Simulation summary

Sn17Ge2 (tin germanide) [P1, no. 1] by HSEsol -> mean atomic volume 33.9 A^3/atom